First-principles data

AuCu3-type ScIn3 [Pm-3m] by CHGNet 0.3.0 (machine-learned potential) -> polycrystalline longitudinal sound velocity 2.883 km s⁻¹, isotropic aggregate VS 0.664 km s⁻¹, Debye temperature from elastic constants 78.44 K
Ga2In4Sb3As3 [Cm] by PET-MAD-S 1.6 (machine-learned potential) -> Debye temperature from elastic constants 230.8 K
2H-SiC [P6_3mc], hexagonal wurtzite as starting point by DFT (PBEsol) -> static dielectric constant κ 10.7 [lab value: SiC (phase not stated, 6-layer polytype): static permittivity 9.7 (given for both 3C and 6H polytypes)]
ZrHf2S5Te [P3m1], (0001) plane strained biaxially by +2.4%, remaining dimensions unchanged by DFT-LDA -> computed energy gap 0.00 eV